First-principles data

Q: What does OFR2 give for a (10-10)-oriented surface of ReO₃ (rhenium trioxide) in P6/mmm (15.4-Å-thick slab) (remark: doubtful: it includes the strain energy of another functional's geometry)?
A: The surface formation energy is 1.07 J m⁻².

Q: What does r²SCAN+SOC give for the (100) surface of HfNbSn in I4/mmm (8.0 Å film) (remark: doubtful: it includes the strain energy of another functional's geometry)?
A: The surface formation energy is 2.06 J m⁻².

Q: What does GGA-PBEsol give for the (100) surface of CsCaMnCl6 in C2 (10.4 Å film)?
A: The surface formation energy is 0.15 J m⁻².

Q: What does HSE give for the ordered Cd₀.₄Zn₀.₆S₀.₂Te₀.₈ (11-20) surface in R3m (8.6-Å-thick slab)?
A: The surface formation energy is 0.14 J m⁻².

Q: What does GGA-PBEsol give for the ZrInSn₂ (110) surface in P4/mmm (8.2-Å-thick slab)?
A: The surface formation energy is 0.78 J m⁻².

Task: estimate the LDA result for the (110) surface of NiCu3 in P4/mmm (3.5 Å film) (remark: doubtful: it includes the strain energy of another functional's geometry).
Answer: surface formation energy 2.21 J m⁻²

Task: estimate the r²SCAN result for the TaRu₂ (001) surface in I4₁/amd (12.0-Å-thick slab).
Answer: surface formation energy 2.87 J m⁻²

Q: What does r²SCAN+SOC give for the (001) surface of rock-salt ThC in Fm-3m (5.3 Å film)?
A: The surface formation energy is 0.81 J m⁻².

Task: estimate the GGA-PBEsol result for the ordered Hf₀.₇₅Ti₀.₂₅P (11-20) surface in P3m1 (5.4-Å-thick slab).
Answer: surface formation energy 1.97 J m⁻²

Task: estimate the WC result for the orthorhombic ruthenium diboride (100) surface (7.1-Å-thick slab) (remark: doubtful: it includes the strain energy of another functional's geometry).
Answer: surface formation energy 2.88 J m⁻²

Q: What does SevenNet-0 (machine-learned potential) give for the Co₂NiCu (11-20) surface in P3m1 (3.7-Å-thick slab)?
A: The surface formation energy is 2.13 J m⁻².

Task: estimate the GGA-PBEsol result for the (110) surface of NiCu4 in I4/m (11.9 Å film).
Answer: surface formation energy 2.08 J m⁻²

Task: estimate the LDA result for the MgSc₂SnO₆ (10-10) surface in P-3m1 (11.6-Å-thick slab) (remark: doubtful: it includes the strain energy of another functional's geometry).
Answer: surface formation energy 1.01 J m⁻²

Task: estimate the GAM result for the Ga₅N₂P₂As (100) surface in Imm2 (3.6-Å-thick slab) (remark: doubtful: it includes the strain energy of another functional's geometry).
Answer: surface formation energy 0.34 J m⁻²

Q: What does r²SCAN+rVV10+SOC give for the (100) surface of Fr2HgF2Cl2 in I4/mmm (5.0 Å film) (remark: doubtful: it includes the strain energy of another functional's geometry)?
A: The surface formation energy is 0.26 J m⁻².

Task: estimate the vdW-DF-cx result for the MoPd₃ (11-20) surface in R-3m (5.5-Å-thick slab) (remark: doubtful: it includes the strain energy of another functional's geometry).
Answer: surface formation energy 2.30 J m⁻²

Task: estimate the rVV10 result for the CoAl₃ (0001) surface in P6₃/mmc (15.0-Å-thick slab) (remark: doubtful: it includes the strain energy of another functional's geometry).
Answer: surface formation energy 1.62 J m⁻²

Q: What does r²SCAN give for a (010)-oriented surface of imiterite (Ag₂HgS₂) (11.8-Å-thick slab)?
A: The surface formation energy is 0.50 J m⁻².

Task: estimate the r²SCAN result for the cubic zirconium trialuminide (111) surface (11.8-Å-thick slab).
Answer: surface formation energy 1.13 J m⁻²

Task: estimate the HSE result for the (10-10) surface of CoAg2Cu3 in P-3m1 (9.2 Å film) (remark: doubtful: it includes the strain energy of another functional's geometry).
Answer: surface formation energy 1.07 J m⁻²

Q: What does MS-B86bl give for the NbW₄Mo (11-20) surface in P3m1 (6.7-Å-thick slab) (remark: doubtful: it includes the strain energy of another functional's geometry)?
A: The surface formation energy is 3.35 J m⁻².

Q: What does GGA-PBEsol give for the rock salt lead polonide (110) surface (11.6-Å-thick slab)?
A: The surface formation energy is 0.40 J m⁻².

Task: estimate the SevenNet-l3i5 (machine-learned potential) result for the ScPtCu (110) surface in I4mm (9.5-Å-thick slab).
Answer: surface formation energy 0.88 J m⁻²

Q: What does optPBE-vdW give for the niobium gallium carbide MAX phase (11-20) surface (4.7-Å-thick slab) (remark: doubtful: it includes the strain energy of another functional's geometry)?
A: The surface formation energy is 2.45 J m⁻².

Task: estimate the PET-OMAD-S (machine-learned potential) result for the (001) surface of TaRh2 in Pnma (12.3 Å film).
Answer: surface formation energy 2.47 J m⁻²

Task: estimate the GGA-PBEsol result for the Ti₂WCu₄Al (010) surface in P2₁/m (8.3-Å-thick slab).
Answer: surface formation energy 2.18 J m⁻²

Task: estimate the r²SCAN-L result for the (010) surface of Sc6Se5S in C2/m (11.4 Å film) (remark: doubtful: it includes the strain energy of another functional's geometry).
Answer: surface formation energy 0.81 J m⁻²

Q: What does SevenNet-0 (machine-learned potential) give for the Ti₂AlO₅ (001) surface in Cmcm (14.5-Å-thick slab)?
A: The surface formation energy is 0.86 J m⁻².

Q: What does r²SCAN+rVV10 give for the zinc blende boron phosphide (110) surface in F-43m (9.6-Å-thick slab) (remark: doubtful: it includes the strain energy of another functional's geometry)?
A: The surface formation energy is 2.31 J m⁻².

Task: estimate the r²SCAN result for the (001) surface of La4RuAu in C2/c (12.2 Å film).
Answer: surface formation energy 0.92 J m⁻²

Q: What does TM give for the (100) surface of CaNiSiGe2 in I4mm (4.2 Å film) (remark: doubtful: it includes the strain energy of another functional's geometry)?
A: The surface formation energy is 1.14 J m⁻².

Task: estimate the SevenNet-0 (machine-learned potential) result for the Sc₃Zr (0001) surface in P6₃/mmc (7.6-Å-thick slab).
Answer: surface formation energy 1.04 J m⁻²